- Cr4W4Ta in I4/mmm, at 6 GPa: DFT (r2SCAN) computed band gap 0.0 eV
- InGa2Se4 in P-42m: hybrid DFT (HSE06) density of states within about 0.2 eV of the Fermi level 0.272 states/eV per atom
- CoPt2Ni6 in C2/m: EAM (force field) bulk modulus 199 GPa
- ZrTeSe4 in C2/m: rev-vdW-DF2 volume 27 Å³ per atom